First-principles data

* Ba2LaNbO6 (C2/m), H on the O site (5-fold site), on 1 of 24 sublattice sites: HSE06 theoretical widest gap near the Fermi level 4.533 eV, theoretical gap between filled and empty levels 0.000 eV
* PuIn3 (Pm-3m), neutral vacant In site, simulation box of 32 atoms: HSE06 density of states within about 0.4 eV of the Fermi level 0.382 states/eV per atom, net spin moment of the cell 0.000 μB, largest spin moment on one atom 5.017 μB
* CdHgZnS3 (P2_1): BEEF-vdW (remark: doubtful: it includes the strain energy of another functional's geometry) energy of formation -0.52 eV per atom
* MgRh6Si4 (P-6m2), Sb on the Si site (9-fold site), on 1 of 12 sublattice sites: PBEsol substitution energy 1.82 eV
* Mg6In8Ga (R-3), (0001) slab, film thickness 12.2 Å: LDA work function 4.13 eV
* SrFe2P4 (I4/mmm), neutral antisite P on the Fe sublattice, 28-atom simulation cell, with respect to the elemental phases: PET-OMat-S (machine-learned potential) defect formation energy 2.96 eV
* YbMgSn (P-62m), (10-10) slab, film thickness 19.5 Å: HSEsol work function 3.27 eV
* La3In4Ge (I4/mcm), Tl substituting for In, 1 in 16: PBEsol substitution energy 0.16 eV
* TaSn3S2Se6 (P3m1), neutral vacant S site (next to 3 Ta), 36-atom simulation cell, with respect to the elemental phases: rev-vdW-DF2 (remark: doubtful: it includes the strain energy of another functional's geometry) defect formation energy 3.06 eV
* BaIrPtGa2 (P4/nmm), (100) slab, film thickness 10.9 Å: PBEsol density of states within about 0.2 eV of the Fermi level 0.504 states/eV per atom
* MgSc2SnO6 (P-3m1), (10-10) slab, film thickness 11.6 Å: HSE06 ionization potential 6.05 eV
* LaYS3 (P2_1/m), (001) slab, film thickness 15.6 Å: HISS electron affinity 4.34 eV
* Sn2Ge6Se7Te (Pm), neutral Ge-on-Sn antisite (site 1 of 2), 32-atom cell, from the pure elements: LDA (remark: doubtful: it includes the strain energy of another functional's geometry) defect formation energy 0.49 eV
* Cu2I3 (Cc), (010) surface, 18.4 Å film: PBEsol work function 5.65 eV
* ThSi2-type YSi2 (I4_1/amd), Gd on the Y site, on 1 of 10 sublattice sites: HSE12s density of states within about 0.4 eV of the Fermi level 0.372 states/eV per atom, spin polarisation near the Fermi level 0.29 %, net spin moment of the cell 7.12 μB, largest spin moment on one atom 7.145 μB
* Zr2TiIr2In3 (Amm2), Nb on the Zr site, on 1 of 6 sublattice sites: PBEsol density of states within about 0.4 eV of the Fermi level 0.519 states/eV per atom
* Cs2PbGeSb2 (Cm): r2SCAN mean electron mass 0.97 electron masses
* Nb11Mo (Cmmm), (010) slab, film thickness 6.9 Å: PBEsol work function 4.70 eV
* Zr2CuAl5 (Pbam), Hf substituting for Zr, 1 in 8: PBEsol substitution energy 0.35 eV
* Nb10Si7 (P-31m), As on the Si site (6-fold site), on 1 of 14 sublattice sites: LDA (remark: doubtful: it includes the strain energy of another functional's geometry) substitution energy 0.04 eV
* ordered MoSe1.8Te0.2 (Cm): LDA (remark: doubtful) mean electron mass 0.67 electron masses
* SnMoSe4 (Cm), neutral vacant Sn site, 36-atom simulation cell, with respect to the elemental phases: r2SCAN (remark: doubtful: it includes the strain energy of another functional's geometry) defect formation energy 1.22 eV
* SrNi4O8 (R-3m): PBEsol+DMFT largest lasting moment of a d shell in the paramagnet 1.678 μB, largest instantaneous moment of a d shell 1.774 μB
* In6CPN (P-1): r2SCAN mean distance from P to its 6 nearest neighbours 2.664 Å
* Al8AsP3Sb4 (R-3m): SCAN+rVV10 (remark: doubtful: it includes the strain energy of another functional's geometry) energy of formation -0.14 eV per atom
* TiNb (I4/mmm), neutral vacant Nb site (site 2 of 2), simulation box of 32 atoms: r2SCAN+D3(BJ) density of states within about 0.4 eV of the Fermi level 1.449 states/eV per atom
* Hf4N5 (I4/m), B on the N site (4-fold site), on 1 of 20 sublattice sites: r2SCAN+SOC (remark: doubtful: it includes the strain energy of another functional's geometry) substitution energy 4.29 eV
* HfNb4N5 (I4/m), (100) surface, 10.5 Å film: HSE06 density of states within about 0.2 eV of the Fermi level 0.282 states/eV per atom
* AlSiCN (P3m1): r2SCAN bulk modulus 218 GPa
* Cs4Tl4Te4SeS (P-1): PET-OMAD-S (machine-learned potential) bulk modulus 15 GPa
* RhPt2Zn (R-3m), (11-20) slab, film thickness 9.6 Å: vdW-DF-cx density of states within about 0.2 eV of the Fermi level 1.315 states/eV per atom, spin polarisation near the Fermi level -2.82 %, largest spin moment on one atom 0.378 μB
* Cd2HgS2Se (Cmc2_1): r2SCAN mean electron mass 0.09 electron masses